Calculated properties

MS-PBEl predicts that CaAg$_2$Sn$_3$ [No. 191] has a mean atomic volume of 25.8 Å³/atom.

HSE03+SOC gives ScV$_5$ [No. 65] a mean atomic volume of 14.7 Å³/atom.

PBEsol predicts that BeCu$_2$GeSe$_4$ [No. 121] (remark: without LO-TO splitting) has a highest Γ-point phonon frequency of 503 1/cm.

HSE12s predicts that Ag$_5$Sn [No. 155] (+2.4% equibiaxial strain in (10$\bar{1}$0)) has a mean atomic volume of 19.1 Å³/atom.